First-principles data

Task: estimate the r²SCAN+rVV10//rev-vdW-DF2 result for the loss of one H atom from adsorbed CH3OH to the Ru(0001) surface, leaving CH2OH* and H*, at a CO precoverage of 5.9 per nm² (1.02 nm² surface supercell) (remark: not checked against measurements).
Answer: reaction energy (each species adsorbed separately) -0.17 eV

Q: What does rev-vdW-DF2 give for the reaction Ru(dmbd)(CO)2* → Ru(CO)2* + dmbd* on Al/Ru-terminated RuAl(110) (dmbd: 2,3-dimethylbutadiene) (remark: this method puts whole depositions too far uphill)?
A: The reaction energy (each species adsorbed separately) is -0.16 eV.